Simulation summary

neutral Ni atom interacting with a neutral Ta atom in vacuum, lowest-energy state found, with respect to the isolated atoms
functional: scalar-relativistic PBE0
remark: not checked against measurements; lacks spin-orbit coupling, which matters here
potential energy of interaction with the atoms 1.6 Å apart: 3.540 eV
potential energy of interaction with the atoms 1.8 Å apart: -0.430 eV
potential energy of interaction with the atoms 2 Å apart: -1.717 eV

surface reaction AlClF_ads → AlF_ads + Cl_ads on CoAl(110), Al/Co termination
functional: rev-vdW-DF2
remark: this method puts whole depositions too far uphill
reaction energy with each species adsorbed separately: -0.31 eV

acetone adsorbed on 4H-SiC(0001), with one OH on each top Si atom, molecularly adsorbed at 1.02 per nm²
functional: ωB97M-V//r2SCAN+rVV10
remark: not checked against measurements; an idealized termination
adsorption energy E_ads (negative = exothermic): -0.46 eV

C on the Si sublattice at the Σ3 (111)[1-10] symmetric tilt GB of CaF2-type NiSi2, 0.88 nm² per solute atom
functional: r²SCAN
remark: not checked against measurements
minimum segregation energy over all sites, relative to a substitutional site in bulk NiSi2 (negative if bound): -0.05 eV

thiophene adsorbed on Ru(0001), with a full layer of H in fcc hollows, coverage 0.99 per nm², intact
functional: r2SCAN+rVV10
E_def,surf: 0.00 eV
adsorbate distortion energy: 0.00 eV
interaction energy of the deformed adsorbate and surface: -0.54 eV
change in nonlocal dispersion energy on adsorption: -0.38 eV

amorphous-phase HfO2, θ(F) = 6.7 nm⁻², reaction Hf(OCH3)4* → Hf vacancy + Hf(OCH3)4(g) at a top Hf atom (originally bonded to 5 F and 1 O), 1.19 nm² supercell
functional: rev-vdW-DF2//r2SCAN+rVV10
remark: not checked against measurements; one patch of a glass that a learned potential made; the surface is metastable, as it has a lower form
desorption energy of the etching product: 4.57 eV

Si(111) surface with all other sites capped by H, band of the symmetric Si-Cl stretch of Cl bonded to Si (mixed with the Si-Si stretch of SiH bonded to two Cl and Si; one mode per cell) at the reacting site after the step SiH2Cl2(g) → SiHCl2* + H* (at two neighbouring top atoms (bare Si and bare Si)), 1.2 nm² surface cell
functional: r2SCAN+rVV10
remark: not checked against measurements; this method's intensities are noisy on Si and Ge, and weak ones by twofold or more; the product may have lower forms
IR intensity per cell with the field normal to the surface: 21 km/mol

[Cu(NH3)5]²⁺(aq), square pyramidal, doublet
functional: B3LYP-D4/C-PCM with no outer waters
shortest bond length from Cu to ammonia: 2.066 Å
longest bond length from Cu to ammonia: 2.256 Å

a-In–Ga–Zn–O with cation ratio In:Ga:Zn = 1:3:6, H atom (of a hydroxyl; nearest O at 0.982 and 1.72 Å; its O has Ga at 1.85 Å (which has 5 O), Ga at 2.04 Å (5 O)) at interstitial H (charge +1; as a hydroxyl; nearest metals Zn at 2.4 Å, Ga at 2.4 Å, Ga at 2.5 Å, Ga at 2.5 Å and Zn at 2.6 Å)
functional: HSE06 on r2SCAN geometries
remark: such values missed their lab check, which had only other elements; a learned potential made the glass; includes a lasting rearrangement of the glass
²H QCC (C_Q): 0.233 MHz
asymmetry ηQ of the quadrupole coupling tensor: 0.10

amorphous InGaZnO4, O atom (bonded to 3 In and 1 Ga at 1.91 to 2.34 Å), defect-free, quenched sample 8
functional: HSE06 on r2SCAN geometries
remark: such values missed their lab check; a learned potential made the glass
¹⁷O quadrupole coupling C_Q (eQV_zz/h): 3.57 MHz

amorphous Si3N4 with 4.3 NH2 and 4.3 NH per nm², inhibitor layer of pyrrole (bound by pyrrole → C4H4N* + H*, opening a bond of the surface), 1.16 nm² cell
functional: r2SCAN+rVV10
remark: this method missed its lab check on layers' densities and losses; one more molecule would fit; one patch of a glass that a learned potential made; sensitive to the site; the slab has a lower form; this layer may not form
ΔE per molecule added, θ = 0.9 → 1.7 nm⁻²: -1.13 eV
ΔE per molecule added, θ = 1.7 → 2.6 nm⁻²: -0.03 eV

thermal ALD of NiSi on Ni/Si-terminated NiSi(111) from Ni(dmap)2, then SiHCl3, then H2, doses: 10 Pa for 2 s then 100 Pa for 10 s then 100 Pa for 10 s, with 5 s purges, dmap: 1-dimethylamino-2-propoxide
functional: a mean-field microkinetic model on r2SCAN+rVV10//rev-vdW-DF2 (worse than guessing on published processes)
remark: this model missed its lab check; the precursor already loosens a ligand as it lands; the model has no sink for the precursor's carbon, so any that stays limits growth; saturation is unsure, as dense layers rebuild the surface; no growth of NiSi, with solid SiO2 favoured; that may be false, as this functional puts deposition too far uphill
net growth per cycle (GPC) of Ni at 300 °C: 0.075 atoms/nm²
net growth per cycle (GPC) of Si at 300 °C: 0.038 atoms/nm²